Simulation summary

We ran PBEsol on Ag2InO4 (space group I41/a) and found that its mean atomic volume is 11.9 Å³ per atom.

We ran PBEsol on Hg2Zn3S3Se2 (space group R3m) and found that its mean atomic volume is 22.7 Å³ per atom.

When NaLiSc2Te4 (space group I-4) is calculated with PBEsol, the mean atomic volume is 35.2 Å³ per atom.

When Ni2CuGa4 (space group I4/mmm) is calculated with PBEsol, the mean atomic volume is 13.5 Å³ per atom.